DFT results

r²SCAN predicts that Ca3LaGa8 [P6/mmm] has a net moment of 0.00 μB per atom.
r2SCAN linear response, Monte Carlo gives Sr₂CoO₃ [C2/m, No. 12] (transition: Curie) a Curie temperature by linear response of 60 K.
r2SCAN+rVV10 predicts that FrBaP [P4/nmm, No. 129] has a net moment of 0.00 μB per atom.
r2SCAN+rVV10 gives La2H5 [P63/mmc] a net moment of 0.00 μB per atom.
r2SCAN+rVV10 predicts that MnSbTe₂I [P3m1, No. 156] has a volume of 31.8 Å³ per atom.
HSE predicts that Ba7HfSn6O21 [R-3m] has an energy of formation of -2.43 eV per atom.
HSE gives Be₂AlF₇ [R-3, No. 148] a calculated band gap of 10.53 eV.
a calculation of effective masses (r2SCAN on HSE06's structure, without spin-orbit coupling) gives InSiS [R-3m, No. 166] a distance from the holes' edge to the other spin's of 0.00 eV and a mean mass of the heavier carrier in r2SCAN of 0.67 mₑ.
r²SCAN predicts that BiAsO₄ [Pmn2₁, No. 31] has an energy of formation of -1.39 eV per atom. Experiment gives BiAsO4 (phase not stated) a formation enthalpy of -795.21 kJ/mol, or -1.3736 eV/atom (298.15 K).
r2SCAN+rVV10, averaged at 300 K gives CsYZnTe₃ [Cmcm, No. 63] a mean hole mass of 0.46 mₑ.
r²SCAN gives RbTlI₃Br [I4mm, No. 107] an electronic permittivity of 4.64, a lowest optical vibration at Γ of 17 cm⁻¹ and a highest vibration at Γ, with the longitudinal shift of 169 cm⁻¹.
r²SCAN gives MgPdP [F-43m, No. 216] a least plasma energy over polarisations of 6.02 eV, a share of sunlight that a flat surface absorbs of 36 %, a plasmonic quality −ε1/ε2 at 532 nm of 0.00, a reflectance at 532 nm of 7 %, a transmittance of daylight through a film 10 nm thick of 86 % and a contrast of the reflectance between polarisations at 532 nm of 0 points.
r2SCAN+rVV10 predicts that KReP₂ [P6₃/mmc, No. 194] has a volume of 19.0 Å³ per atom.
a calculation of effective masses (r2SCAN on HSE06+D3's structure, without spin-orbit coupling) gives NbO₂Cl [P2₁/m, No. 11] a hole mass in the lightest direction of 2.91 mₑ, a hole mass in the heaviest direction of 11.13 mₑ, a holes' distance to the next band at their edge of 0.00 eV, an electrons' least distance to the next band, among the states near their edge of 0.17 eV and a holes' least distance to the next band, among the states near their edge of 0.00 eV.
r2SCAN+rVV10 predicts that cubic Ca₃PCl₃ has an energy of formation of -2.37 eV per atom.
r²SCAN gives Cs2TeS2 [Imm2] a density of 4.11 g/cm³, an energy above competing phases of 30 meV/atom and a cohesive energy of 2.89 eV/atom.